monoclinic RbCsGe$_{2}$F$_{6}$ [Pm, #6]
functional: HSE
average Rb-site bond length (9 nearest neighbors): 3.125 Å